Calculated properties

[r²SCAN+rVV10 on rev-vdW-DF2 geometries] bare Al(111), ordered monolayer of the thiol C12H23F3S (R-SH → RS* + ½ H2, R = 12,12,12-trifluorododecyl), 4.84 molecules per nm², 1 per cell (remark: not checked against measurements): bare-substrate work function = 4.21 eV
[rev-vdW-DF2] bare RuAl(110), ordered monolayer of the thiol C7H8S (R-SH → RS* + ½ H2, R = benzyl), 3.19 molecules per nm², 2 per cell (remark: not checked against measurements; r2SCAN+rVV10's magnetism here may be an artefact): bare-substrate work function = 4.95 eV
[BEEF-vdW on rev-vdW-DF2 geometries] clean Ir(111), ordered monolayer of the sulfonic acid C18H38O3S (R-SO3H → RSO3* + ½ H2, R = octadecyl), 2-molecule cell, 4.49 molecules/nm² (remark: not checked against measurements): bare-substrate work function = 5.72 eV